| compound | space group | functional | Weiss temperature [K] | lab value |
|---|---|---|---|---|
| intermetallic BaEuMgBi2 | #36 | r2SCAN+U | -2.2 | - |
| ScMn2BC | Cmcm | r²SCAN | -257 | - |
| europium dibromide | #85 | r2SCAN+U | 2.0 | EuBr2 (phase not stated): Curie-Weiss temperature 0 K (90 to 292 K) |
| intermetallic ScZrFeRh | #99 | r²SCAN | 292 | - |